DFT results

[DFT (r2SCAN)] Mo3TaW2 (No. 35): density = 14.40 g/cc, mean nearest-neighbor separation = 2.725 Å, cell parameter a = 3.177 Å, b = 4.515 Å, unit-cell parameter c = 13.45 Å, mean first-shell distance at the W site = 2.870 Å
[PET-OMat-S (machine-learned potential)] ZnTaTi2 (No. 123): minimum optical phonon frequency ω_min at the Γ point (imaginary modes negative) = 132.9 1/cm
[PET-MAD-S 1.6 (machine-learned potential)] Li2RbCs3P2 (No. 6): minimum optical phonon frequency ω_min at the Γ point (imaginary modes negative) = 40.55 1/cm
[hybrid DFT (HSE06)] VRb2KO4 (No. 121), at 2.5 GPa: calculated E_g = 5.35 eV
[RPA@r2SCAN] Co4NbTaB4 (No. 65): enthalpy of mixing ΔH_mix from the I4/mmm end members NbCo2B2 and TaCo2B2 = 1.323 meV/atom
[hybrid DFT (HSE06)] CdPb4S5 (No. 87): volume = 25.5 Å³ per atom
[DFT (r2SCAN)] Cu2SrBaSi2 (No. 164), on the lattice of BaCaCu2Si2: mean density of states in a window of roughly ±0.2 eV centred on E_F = 0.674 states/eV per atom, polarization-averaged intraband plasma energy = 4.733 eV, ħω_p,ab = 5.668 eV, ω_p ∥ c = 1.719 eV, direction-averaged resistivity scaling figure of merit (ρ_0λ) = 12.50 10⁻¹⁶ Ω m², product of resistivity and electron mean free path in the ab plane = 9.041 10⁻¹⁶ Ω m²
[DFT (r2SCAN)] YAgMgCa (No. 216), +3.6% uniaxial strain along [110]: calculated E_g = 0.00 eV
[DFT-PBEsol] ordered Y2Se2.5S0.5 (No. 2): effective mass of electrons = 0.42 m_0
[revTPSS] AuLaSb (No. 156): mean density of states in a window of roughly ±0.2 eV centred on E_F = 0.570 states/eV per atom, avg. Fermi velocity v_F = 4.286 10⁵ m/s
[hybrid DFT (HSE06)] Sc4Al3 (P6/mmm): bulk modulus B = 74 GPa
[BLYP] MoIn (P21/m): mean density of states in a window of roughly ±0.2 eV centred on E_F = 0.660 states/eV per atom, avg. Fermi velocity v_F = 4.551 10⁵ m/s
[r2SCAN+D3(BJ)] Mo2SSe2Te (No. 6), -1% biaxial strain in the (001) plane: calculated E_g = 0.94 eV
[DFT-PBEsol] AgSrSeCl (No. 129): volume = 23.1 Å³ per atom
[hybrid DFT (HSE06)] Hf2TiZr6Ag3 (Cmmm), +1.5% biaxial strain in the (001) plane: volume = 21.4 Å³ per atom
[DFT-PBEsol] Al3AgBa (No. 107), on the lattice of BaAgGa3: phonon-limited basal-plane resistivity at 300 K = 23.31 μΩ cm, phonon-induced electrical resistivity in the c direction at 300 K = 30.98 μΩ cm, electron-phonon mass enhancement parameter λ = 0.498, mean free path of electrons at 300 K = 6.216 nm
[AFQMC] InGaAlAs3 (Cm): E_coh per atom = 3.461 eV atom⁻¹
[LDA+SOC] NbSn2PtS8 (P2/m): mean density of states in a window of roughly ±0.4 eV centred on E_F = 0.296 states/eV per atom
[EAM (force field)] CoMo3 (No. 223): minimum optical phonon frequency ω_min at the Γ point (imaginary modes negative) = 145.1 1/cm
[PET-MAD-S 1.6 (machine-learned potential)] Ga2Ag2Sr (No. 139) (remark: doubtful: it relaxed to a cell whose proportions differ from the given one's by over 8%): volume = 21.6 Å³ per atom
[AM05] Ru4CrMn3 (No. 229): net magnetization = 1.29 μB/atom
[OFR2] PtVHf2 (No. 123): volume = 17.3 Å³ per atom
[DFT-PBEsol] InBi2Te2Se2Cl (No. 8) (remark: doubtful): mean electronic dielectric constant ε_∞ = 17.13, long-wavelength index of refraction (isotropic average) = 4.139
[MACE-MPA-0 (machine-learned potential)] Y2CoNiB2N2 (P-4m2): minimum optical phonon frequency ω_min at the Γ point (imaginary modes negative) = 132.1 1/cm
[r2SCAN+rVV10] BaGe2F6 (No. 71): E_f = -2.69 eV atom⁻¹
[vdW-DF-C09] AuPtLaAg (No. 160) (remark: doubtful: it includes the strain energy of another functional's geometry): E_f = -0.57 eV atom⁻¹
[DFT (r2SCAN)] PdPtTi (No. 129): volume = 15.4 Å³ per atom
[hybrid DFT (HSE06)] MnCd2I5Cl (No. 8), -1.5% uniaxial strain along [100]: maximum spin magnetic moment on a single atom = 4.578 μB
[DFT (r2SCAN)] ZrHfCa2P4 (No. 10), on the lattice of Sr2HfZrP4 (remark: without LO-TO splitting): ω_max(Γ) = 310 1/cm
[HISS] Hg2Mg2S3Se (No. 160), -3% biaxial strain in the (11-20) plane: volume = 24.0 Å³ per atom
[vdW-DF3-opt1] Sn4Ge3Pb3 (R3m) (remark: doubtful: it includes the strain energy of another functional's geometry): E_f = 0.17 eV atom⁻¹
[DFT (r2SCAN)] SrCaAgBi (F-43m) (remark: without LO-TO splitting): ω_max(Γ) = 143 1/cm